DFT results

At the OFR2 level, Co3AsO8 (R-3m) shows a DOS within ~0.4 eV of E_F of 0.654 states/eV per atom, a spin polarization around the Fermi energy of -56.00 % and a highest spin moment of any atom of 0.475 μB.
According to r2SCAN meta-GGA, tin on the indium site in In₂Cu₃Pd₃ (Pmmm) (1 in 8) has a DOS within ~0.4 eV of E_F of 0.327 states/eV per atom.